1. R-3m YOF (0001)/R-3m Bi2Te2Se (0001) stack: r²SCAN+rVV10 with HSE06 band edges (remark: this method missed its lab check) CBO (YOF − Bi2Te2Se) 4.10 eV